With Boltzmann equation in r2SCAN, we obtain for Sr$_{3}$Ge$_{2}$O$_{7}$ (space group I4/mmm, No. 139) a proportion of κ$_{L}$ due to wave-like phonon tunnelling at 300 K (Boltzmann equation, r2SCAN) of 6.96 %, an anisotropy factor κ$_{lat}$(max)/κ$_{lat}$(min) at T = 300 K from the BTE with the r2SCAN meta-GGA of 1.76, a κ$_{lat}$ along the lowest-conductivity axis (T = 300 K, BTE, r²SCAN) of 5.18 W m-1 K-1, an average phonon linewidth-to-frequency ratio at 300 K from the Boltzmann transport equation with r2SCAN of 2.50 % and a mean phonon thermal conductivity at 300 K calculated with the r2SCAN functional of 7.8 W m-1 K-1.
Calculations on intermetallic Nd$_{3}$Lu (space group Pm$\bar{3}$m, No. 221) with DFT-r2SCAN yield a Fermi-surface variation of the superconducting energy gap Δ calculated with r2SCAN of 26 %, a r2SCAN superconducting coherence length in the clean limit of 71 nm, a London magnetic penetration depth of the defect-free crystal from r2SCAN of 68 nm, a λ$_{ep}$⟨(ħω)²⟩ with the r²SCAN functional of 60 meV² and a logarithmic average phonon frequency ω$_{log}$ of 7.4 meV.
Calculations on intermetallic Li$_{2}$Pd$_{3}$Au$_{7}$ (space group Fmmm, No. 69) with DFT-r2SCAN yield a λ$_{ep}$⟨(ħω)²⟩ with the r²SCAN functional of 37 meV² and a logarithmic moment ω$_{log}$ of the Eliashberg spectral function at the r2SCAN level of 10.6 meV.
With DFT-r2SCAN, we obtain for the (111) surface of senarmontite (antimony trioxide) an IP of 6.34 eV.
Calculations on Mg$_{2}$InCr$_{3}$S$_{8}$ (magnesium indium chromium sulfide) (space group R$\bar{3}$m, No. 166) with DFT-r2SCAN yield a crystal density of 3.46 g/cm3, an energy relative to the most stable decomposition products of 18 meV/atom and a cohesive energy of the solid of 4.03 eV atom⁻¹.
Calculations on tolovkite (IrSbS) with r2SCAN+rVV10 yield a calculated E$_{g}$^dir of 1.85 eV.
With phonons alone in r2SCAN, at 300 K, we obtain for Nb$_{4}$GaC$_{2}$ (niobium gallium carbide) (space group P6$_{3}$/mmc, No. 194) (spin-orbit: if heavy) a resistivity due to electron-phonon scattering at 300 K of 20.89 μΩ-cm and an electron mean free path at 300 K of 11.6 nm.
With HSE06, on the structure from r2SCAN+U, we obtain for perovskite MnVO3 (space group Pnma) a high-frequency dielectric constant ε$_{∞}$ of 6.69.
In the lab, Mg3As2 (phase not stated) shows a density of 3.148 g/cm³ (298 K). With DFT-r2SCAN, we obtain for β-magnesium arsenide (space group P$\bar{3}$m1, No. 164) a crystal density of 3.49 g/cm3, an energy relative to the most stable decomposition products of 31 meV/atom and a cohesive energy of the solid of 2.94 eV atom⁻¹.
Calculations on the (301) surface of CdIn$_{4}$P$_{4}$Se (space group I$\bar{4}$, No. 82) with r2SCAN+rVV10 yield a surface energy γ of 0.89 J/m^2.
Calculations on ordered Hg$_{0.75}$Zn$_{0.25}$Te (space group I$\bar{4}$2m, No. 121) with DFT-HSE06 yield a calculated E$_{g}$ of 0.40 eV.
Calculations on CaMnSb2 (space group P4/nmm) with r2SCAN+DMFT at 600 K with a fixed double counting (remark: with mostly assumed scattering) yield a thermoelectric power factor S²σ of the paramagnetic phase at 600 K from DMFT of 0.0 μW/(cm K²) and a paramagnetic DMFT electronic thermal conductivity at 600 K of 31.7 W m-1 K-1.
Calculations on KYGeS4 (space group P21) (temperature: 300, mass of: K, mass: 1.0) with Boltzmann equation in r2SCAN, with K's mass set to 1 yield an orientation-averaged phonon thermal conductivity at 300 K from the Boltzmann transport equation using r²SCAN and a modified mass for one element of 2.22 W m-1 K-1, a lattice thermal conductivity along the most conductive direction at 300 K (BTE, r2SCAN, atomic mass of one element changed) of 3.26 W m-1 K-1, a κ$_{lat}$ along the lowest-conductivity axis (T = 300 K, BTE, r²SCAN, mass of one atomic species changed) of 0.92 W m-1 K-1, a r2SCAN-BTE phonon thermal conductivity anisotropy factor (highest/lowest direction) at 300 K after changing the atomic mass of one element of 3.52, an isotopically pure average lattice thermal conductivity at 300 K (r2SCAN, BTE, one element's mass changed) of 2.23 W m-1 K-1 and a mean fractional linewidth ⟨Γ/ω⟩ at T = 300 K from the phonon BTE (r2SCAN, one element assigned a different mass) of 2.95 %.
Calculations on CuMoO4-III (space group P-1) with Boltzmann equation in r2SCAN+U (remark: without scattering by spins) yield a ratio of κ$_{ph}$ along the most conductive direction to that along the least conductive (300 K, Boltzmann equation, r²SCAN+U) of 3.66, a minimum over directions of the lattice thermal conductivity κ$_{l}$ at 300 K from Boltzmann transport using r2SCAN with a Hubbard U correction of 2.26 W m-1 K-1 and a r2SCAN+U BTE lattice thermal conductivity κ$_{lat}$ at 300 K, averaged over x, y and z of 5.76 W m-1 K-1.
With DFT-r2SCAN, we obtain for CdZnGe2P4 (space group I-4) a lattice thermal conductivity along the a axis at 300 K from the Boltzmann transport equation with r2SCAN of 19.38 W m-1 K-1, a lattice thermal conductivity along the b axis at 300 K (BTE, r2SCAN) of 19.38 W m-1 K-1, a c-axis lattice thermal conductivity at 300 K from the Boltzmann transport equation with r2SCAN of 19.09 W m-1 K-1, a MFP below which phonons contribute 50% of κ$_{lat}$ at 300 K (r²SCAN, BTE) of 370.2 nm, a Tr(κ$_{L}$)/3 of the isotopically pure material at 300 K (BTE, r2SCAN functional) of 20.50 W m-1 K-1 and a fractional four-phonon contribution to the inverse lifetime of heat-carrying phonons at 300 K from Boltzmann transport theory at the r2SCAN level of 9.5 %.
Calculations on CsSnS$_{3}$ (cesium tin sulfide) (space group P$\bar{1}$, No. 2) with r2SCAN+rVV10 yield a formation energy of -0.88 eV atom⁻¹.
With DFT-r2SCAN, we obtain for NaBaNb2O6 (space group P4/mmm) a plasma energy (minimum over polarisation directions) of 3.69 eV, an intermediate-to-maximum principal plasma frequency ratio of 0.97, a planar-surface α$_{s}$ of 53 %, a visible light transmission (VLT) at 10 nm film thickness of 98 %, a plasmonic figure of merit −ε′/ε″ at 633 nm of 0.00 and a R(633 nm) of 0.00 %.
Calculations on intermetallic W$_{7}$Al (space group Im$\bar{3}$m, No. 229) with DFT-r2SCAN yield a crystal density of 17.36 g/cm3, a cohesive energy of the solid of 7.33 eV atom⁻¹ and a density of states at the Fermi energy of 0.847 per eV per atom.
Calculations on the (101) surface of intermetallic Mn$_{5}$Sn$_{7}$ (space group I4mm, No. 107) with DFT-r2SCAN yield a surface energy γ of 0.71 J/m^2.
With Meep, on r2SCAN, we obtain for intermetallic WAl$_{12}$ (space group Im$\bar{3}$, No. 204) a wire-grid polarizer extinction ratio at 248 nm of 25.1 dB and a transmittance of the wire-grid polariser at a wavelength of 248 nm of 61 %.
Calculations on intermetallic Mn$_{6}$Fe$_{7}$ (space group C2/m, No. 12) with DFT-r2SCAN yield a shear modulus μ of 76 GPa and an E of 184 GPa.
With r2SCAN+rVV10, we obtain for Sr$_{5}$Bi$_{2}$O$_{2}$ (strontium bismuth oxide) (space group P4/mmm, No. 123) a bulk modulus B of 48 GPa.
With DFT-r2SCAN, we obtain for the (021) surface of CuIn$_{3}$Se$_{5}$ (copper indium selenide) (space group C222$_{1}$, No. 20) a surface energy γ of 0.40 J/m^2.
With DFT-r2SCAN, we obtain for the (130) surface of LaAg4Ga2 (space group Cmmm) a WF of 3.88 eV.